Task: estimate the SevenNet-0 (machine-learned potential) result for AlCo2Nb in P4/mmm, No. 123.
Answer: isotropic shear modulus μ (Hill approximation) 45.46 GPa, polycrystalline Young's modulus (Hill) 127.7 GPa, c11 270.4 GPa, c12 184.0 GPa, c13 196.0 GPa and c33 330.7 GPa

Task: estimate the DFT (LDA) result for Zn4Li4PN3 in P-43m, No. 215.
Answer: bulk elastic modulus 115 GPa